Within r2SCAN+rVV10, a cubic Fe(110)/cubic ZnSe(110) junction (remark: this method failed a lab check: work of separation) is found to have an interfacial work of separation of 1.84 J/m^2.